Computed values

Cd2HgS2Te (I-4m2, No. 119), (100) face, 8.6 Å thick film by vdW-DF3-opt1 (remark: doubtful: it includes the strain energy of another functional's geometry) => surface energy 0.4 J/m2